Ti2ON2 [Iba2] was studied in r2SCANh, where its volume equals 10.4 Å³/atom.